Simulation summary

Compound, Symmetry, System, Functional, Remark, Isotropic hyperfine parameter a for ²⁷Al [MHz], ²⁷Al anisotropic hyperfine constant b (A∥ = a + 2b) [MHz]
wurtzite AlN, -, "N vacancy defect adjacent to Ga substituting for Al, charge -2, spin 1/2, about Cs symmetry, nucleus: Al with 4 N at 1.88 to 1.91 Å, 3.32 Å from the atom with the most spin, mean of 2 alike", r2SCAN on HSE06 geometries, the isotropic part lacks core polarization, 15.7, 1.05
alpha-Al2O3, R-3c, "C on Al's site next to Ga on Al's site, charge +3, spin 1, about C1 symmetry, nucleus: Al with 6 O at 1.82 to 1.99 Å, 1.88 Å from the atom with the most spin", PBEsol on HSE06 geometries, the isotropic part lacks core polarization, -9.91, 0.43